First-principles data

Cu2HgSiTe2Se2 in C2, No. 5, at 300 K | r2SCAN+rVV10 | lattice heat conductivity: 1.5 W m-1 K-1 | lattice thermal conductivity κ_pure of isotopically pure material: 1.5 W m-1 K-1 | lattice thermal conductivity of a polycrystal with 100 nm grains: 0.94 W m-1 K-1 | phonon thermal diffusivity D_ph: 0.97 mm²/s | volumetric specific heat at constant volume: 1.58 MJ/(m³ K) | heat-capacity-weighted relative anharmonic linewidth (% of phonon frequency): 3.2
Ba2Bi2Si4O13 in C2/c, No. 15, at 600 K | r²SCAN | κ_L along a: 0.98 W m-1 K-1 | κ_ph ∥ b: 1.1 W m-1 K-1 | lattice thermal conductivity along the c axis: 1.4 W m-1 K-1
lithium indium double molybdate (LiInMo2O8) in C2/c, No. 15, at 300 K | r²SCAN | κ_L along a: 3.5 W m-1 K-1 | κ_ph ∥ b: 3.0 W m-1 K-1 | lattice thermal conductivity along the c axis: 4.5 W m-1 K-1
cadmium monoxide (CdO) in R3m, No. 160, at 300 K | r²SCAN | κ_L along a: 11 W m-1 K-1 | κ_ph ∥ b: 11 W m-1 K-1 | lattice thermal conductivity along the c axis: 12 W m-1 K-1
LiZnPO4 in Pna21, at 600 K | r²SCAN | lattice heat conductivity: 3.3 W m-1 K-1 | lattice thermal conductivity κ_pure of isotopically pure material: 3.3 W m-1 K-1 | lattice thermal conductivity of a polycrystal with 100 nm grains: 2.4 W m-1 K-1 | phonon thermal diffusivity D_ph: 1.1 mm²/s | volumetric specific heat at constant volume: 3.07 MJ/(m³ K) | heat-capacity-weighted relative anharmonic linewidth (% of phonon frequency): 4.6
Ca3TeS2 in P-3m1, No. 164, at 600 K | r2SCAN+rVV10 | κ_L along a: 3.4 W m-1 K-1 | κ_ph ∥ b: 3.4 W m-1 K-1 | lattice thermal conductivity along the c axis: 2.7 W m-1 K-1
lithium manganese(II) phosphate (LiMnPO4) in Cmcm, No. 63, at 300 K | r2SCAN+U | lattice heat conductivity: 6.0 W m-1 K-1 | lattice thermal conductivity κ_pure of isotopically pure material: 6.0 W m-1 K-1 | lattice thermal conductivity of a polycrystal with 100 nm grains: 4.6 W m-1 K-1 | phonon thermal diffusivity D_ph: 2.2 mm²/s | volumetric specific heat at constant volume: 2.73 MJ/(m³ K) | heat-capacity-weighted relative anharmonic linewidth (% of phonon frequency): 3.1
Ba2InTiS5 in Cmc21, No. 36, at 300 K | r2SCAN+rVV10 | lattice heat conductivity: 1.6 W m-1 K-1 | lattice thermal conductivity κ_pure of isotopically pure material: 1.6 W m-1 K-1 | lattice thermal conductivity of a polycrystal with 100 nm grains: 1.2 W m-1 K-1 | phonon thermal diffusivity D_ph: 1.0 mm²/s | volumetric specific heat at constant volume: 1.54 MJ/(m³ K) | heat-capacity-weighted relative anharmonic linewidth (% of phonon frequency): 2.8
TiTaO4 in I41md, No. 109, at 600 K | r2SCAN+U | κ_L along a: 4.9 W m-1 K-1 | κ_ph ∥ b: 4.9 W m-1 K-1 | lattice thermal conductivity along the c axis: 4.4 W m-1 K-1
BaMnPF in P4/nmm, No. 129, at 600 K | r²SCAN | lattice heat conductivity: 3.4 W m-1 K-1 | lattice thermal conductivity κ_pure of isotopically pure material: 3.4 W m-1 K-1 | lattice thermal conductivity of a polycrystal with 100 nm grains: 2.4 W m-1 K-1 | phonon thermal diffusivity D_ph: 1.7 mm²/s | volumetric specific heat at constant volume: 1.97 MJ/(m³ K) | heat-capacity-weighted relative anharmonic linewidth (% of phonon frequency): 2.7
MAB phase Mn2AlB2 in Cmmm, at 300 K | r²SCAN (remark: metallic, and in good metals electrons carry most of the heat; the lattice part leaves out scattering by electrons, so may be too high) | κ_L along a: 43 W m-1 K-1 | κ_ph ∥ b: 31 W m-1 K-1 | lattice thermal conductivity along the c axis: 31 W m-1 K-1
V3O7 in Pmmn, at 600 K | r2SCAN+U+rVV10 | κ_L along a: 5.5 W m-1 K-1 | κ_ph ∥ b: 4.0 W m-1 K-1 | lattice thermal conductivity along the c axis: 2.2 W m-1 K-1